[DFT (r2SCAN)] Fe6Co (R-3): stiffness coefficient c15 = -29.1 GPa
[DFT (r2SCAN)] C14 W2Co3Si: stiffness coefficient c13 = 184 GPa
[DFT (r2SCAN)] triclinic scandium molybdenum sulfide (ScMo6S8) (P1): stiffness coefficient c26 = -2.7 GPa
[r²SCAN+rVV10] La6IrSe5 (C2/m): stiffness coefficient c55 = 44.5 GPa, stiffness coefficient c66 = 32.8 GPa, stiffness coefficient c15 = -12.9 GPa, stiffness coefficient c25 = 12.6 GPa, stiffness coefficient c35 = 0.3 GPa
[DFT (r2SCAN)] tetragonal vanadium iron silicide (VFe6Si) (P4/mmm): stiffness coefficient c13 = 128 GPa
[DFT (r2SCAN)] tetragonal barium silver tin antimonide (Ba2Ag4Sn3Sb) (P-4m2): stiffness coefficient c44 = 15.2 GPa
[DFT (r2SCAN)] tetragonal intermetallic LaNiZnSn2 (P4/nmm): stiffness coefficient c44 = 12.6 GPa
[DFT (r2SCAN)] tetragonal intermetallic BaSr4Zn (P4/mmm): stiffness coefficient c11 = 33.2 GPa